Calculated properties

Compound  Symmetry  System  Method  Result
AgMg3Ba2  R-3m, no. 166  Cs incorporated on the Ba sublattice, 1 in 8  r2SCAN meta-GGA  lattice constant a 6.393 Å; lattice constant c 16.43 Å; mean distance from the doped site to its 16 nearest neighbours 3.944 Å; change in volume per atom 1.924 %
Sn6Nb6Sr  P6/mmm, no. 191  neutral Nb antisite on the Sn site (site 3 of 3), 26-atom cell  r2SCAN meta-GGA  mean outward shift of the defect site's first shell of neighbours -0.035 Å; largest shift of a host atom 0.286 Å